When W$_{3}$Cu$_{2}$Al$_{3}$ intermetallic (space group P3m1, #156) is calculated with EAM (force field), the elastic constant C$_{11}$ is 149.4 GPa, the elastic constant C$_{12}$ is 105.3 GPa, the elastic constant C$_{13}$ is 52.14 GPa, the elastic constant C$_{33}$ is 162.0 GPa and the elastic constant C$_{44}$ is -19.13 GPa.
We ran PET-MAD-S 1.6 (machine-learned potential) on B19 PdTi (space group Pmma, #51) (+1.2% (100) biaxial strain) and found that its lowest zone-center optical phonon frequency (negative if imaginary) is 77.70 cm⁻¹.